Simulation summary

1. W2Co3Ni3 (space group R32, rhombohedral), (0001) plane strained biaxially by +2.25%, remaining dimensions unchanged: MVS N(E) within ~0.2 eV of E_F 0.796 states/eV per atom
2. SrCa2Te3 (space group C2/c, monoclinic): optPBE-vdW energy relative to the ordered Immm structure -0.367 meV per atom
3. LaSeH (space group P-6m2, hexagonal): BEEF-vdW extinction coefficient at 193 nm 2.407
4. Pr2Cr12P7 (space group Pm, monoclinic): DFT-PBE volume per atom 13.9 Å³ per atom
5. Mg4Ta2Pd3Pt3 (space group P4/mmm, tetragonal): HSE12s bulk modulus B 141 GPa
6. InAlO3 (space group R3c), -0.5% biaxial strain in the (0001) plane: SCAN+rVV10 m_h* (harmonic average over directions) 2.461 m₀, energy relative to the unstrained structure 1.053 meV per atom, mean in-plane stress σ_∥ (positive = tensile) -2.602 GPa
7. Sn3SiS4Se4 (space group P2/m), on the lattice of Sn3GeS4Se4: HSE06+D3(BJ) calculated minimum direct energy gap 1.740 eV
8. CuCo3Al2 (space group P4/mmm): DFT (LDA) ΔH_f -0.33 eV atom⁻¹